{"compound": "rhombohedral Pb₆SnS₇", "space_group": "R3̄m", "system": "external pressure of 4.5 GPa", "method": "DFT (PBE)", "remark": "doubtful: the gap is so narrow that the bands may be crossed or inverted", "calculated smallest direct gap [eV]": 0.044}
{"compound": "tetragonal Sc₂O₂Se", "space_group": "I4/mmm", "method": "HSEsol", "calculated smallest direct gap [eV]": 3.113}
{"compound": "tetragonal Ca₂SnGeF₈", "space_group": "P4mm", "method": "PBE0@PBE", "calculated smallest direct gap [eV]": 5.564}
{"compound": "orthorhombic RbLiTa₂O₆", "space_group": "Pmm2", "system": "+2% uniaxial deformation along [100]", "method": "DFT (PBEsol)", "calculated smallest direct gap [eV]": 2.171}